First-principles data

C8H8BrNO2 [P21, monoclinic]; rVV10; effective mass of electrons: 4.16 m0
Hf2SnSSe5 [P3m1, trigonal], +2% biaxial strain in the (0001) plane; rev-vdW-DF2; effective mass of electrons: 0.47 m0
C28H24N2O4S4 [P-1]; rVV10 (remark: doubtful: the cell isn't fully relaxed); effective mass of electrons: 2.16 m0
Cd2As3I [C2/c, monoclinic]; DFT (r2SCAN); effective mass of electrons: 0.27 m0
Sr3NiO4 [Pm-3m, cubic], on the lattice of Sr3PbO4; AM05+U (remark: doubtful); effective mass of electrons: 1.83 m0
RbVOCl4 [C2, monoclinic]; rev-vdW-DF2 (remark: doubtful); effective mass of electrons: 2.73 m0
Sr2Bi2O2Se3 [C2/m]; DFT (r2SCAN); effective mass of electrons: 0.34 m0
Se2S [P1, triclinic], -3.6% biaxial strain in the (001) plane, other dimensions held; HSE06+D3; effective mass of electrons: 0.42 m0